First-principles data

Within r²SCAN, the point defect Cr_Sn× in rhombohedral ZnCr₂SnO₆ (R3) (periodic cell with 40 atoms) is found to have a net μ_spin per cell of 26 μB and a largest atomic spin magnetic moment of 2.610 μB.
Within rVV10, the point defect In_Si in rhombohedral SiBiSe₃ (R3̄) (1-in-6 replacement) (remark: doubtful) is found to have a net μ_spin per cell of 0.111 μB and a largest atomic spin magnetic moment of 0.012 μB.
Within PBEsol, the point defect N_O in tetragonal Na₂TlPO₄ (I4̄2m) (1-in-16 replacement) is found to have a net μ_spin per cell of 1 μB and a largest atomic spin magnetic moment of 0.355 μB.
The point defect Va_Sb× (next to 3 Al and 1 Ga) in hexagonal Ga₂AlSb₃ (P6₃mc) (periodic cell with 36 atoms) was studied in PBEsol (remark: doubtful), where its net μ_spin per cell equals 0.359 μB and its largest atomic spin magnetic moment equals 0.035 μB.
The point defect Va_O× (next to 2 Ni and 1 Te) in triclinic NiTeO₄ (P1̄) (periodic cell with 36 atoms) was studied in HLE17, where its net μ_spin per cell equals 2.002 μB and its largest atomic spin magnetic moment equals 1.603 μB.
Within HSE06, the point defect Hg_In in rhombohedral ordered In₀.₅Ga₀.₅P (R3̄m) (1-in-8 replacement) (remark: doubtful) is found to have a net μ_spin per cell of 0.000 μB and a largest atomic spin magnetic moment of 0.000 μB.
The point defect Pd_Sb (3-fold site) in stibnite antimony trisulfide (Pnma) (1-in-16 replacement) was studied in HSE06 (remark: doubtful), where its net μ_spin per cell equals 0.500 μB and its largest atomic spin magnetic moment equals 0.053 μB.
The point defect H_O (next to 1 Au and 2 Mn) in triclinic MnAuO₃ (P1̄) (1-in-18 replacement) was studied in GAM (remark: not the ground state), where its net μ_spin per cell equals 25 μB and its largest atomic spin magnetic moment equals 4.343 μB.
Within PBEsol, Fe substituting for Zn in wurtzite ZnSe (P63mc) (12.5% Fe) is found to have a net μ_spin per cell of 4 μB and a largest atomic spin magnetic moment of 3.216 μB.
Within r²SCAN, P substituting for O (4-fold site) in SrSnO3 (Imma) (16.7% P) is found to have a net μ_spin per cell of 1 μB and a largest atomic spin magnetic moment of 0.535 μB.
The point defect S_I (site 2 of 2) in orthorhombic InSnI₃ (Cmcm) (1-in-18 replacement) was studied in r²SCAN, where its net μ_spin per cell equals 1 μB and its largest atomic spin magnetic moment equals 0.263 μB.
Within r2SCAN+D4, the point defect Va_H× in monoclinic Rb₂ZnAsH (P2₁/m) (periodic cell with 30 atoms) is found to have a net μ_spin per cell of 1 μB and a largest atomic spin magnetic moment of 0.084 μB.